DFT results

[DFT-r2SCAN] tetragonal BaCd2Pt2 (No. 139): r2SCAN resistivity of a square wire of width 8 nm at 300 K = 29.8 μΩ·cm
[DFT-r2SCAN] LiPtGaAl (F-43m): r2SCAN resistivity of a square wire of width 8 nm at 300 K = 19.5 μΩ·cm
[DFT-r2SCAN] tetragonal P2Pd2Sr (No. 139): r2SCAN resistivity of a square wire of width 8 nm at 300 K = 23.1 μΩ·cm
[DFT-r2SCAN] AlBMo MAB phase: r2SCAN resistivity of a square wire of width 8 nm at 300 K = 24.3 μΩ·cm
[DFT-r2SCAN] tetragonal ordered PtCd0.5Zn0.5 (No. 123): r2SCAN resistivity of a square wire of width 8 nm at 300 K = 15.3 μΩ·cm
[DFT-r2SCAN] monoclinic Pd2RbSb2 (No. 12): r2SCAN resistivity of a square wire of width 8 nm at 300 K = 45.0 μΩ·cm
[DFT-r2SCAN] CaIn3 (Pm-3m): r2SCAN resistivity of a square wire of width 8 nm at 300 K = 23.8 μΩ·cm
[DFT-r2SCAN] purple plague (Al2Au) (No. 225): r2SCAN resistivity of a square wire of width 8 nm at 300 K = 16.3 μΩ·cm
[DFT-r2SCAN] L10 PtZn (No. 123): r2SCAN resistivity of a square wire of width 8 nm at 300 K = 12.5 μΩ·cm
[DFT-r2SCAN] tetragonal P2RbRu2 (No. 139): r2SCAN resistivity of a square wire of width 8 nm at 300 K = 30.3 μΩ·cm
[DFT-r2SCAN] orthorhombic Al2CuHo (No. 63): r2SCAN resistivity of a square wire of width 8 nm at 300 K = 42.5 μΩ·cm
[DFT-r2SCAN] hexagonal OSi3Ti5 (No. 193): r2SCAN resistivity of a square wire of width 8 nm at 300 K = 35.1 μΩ·cm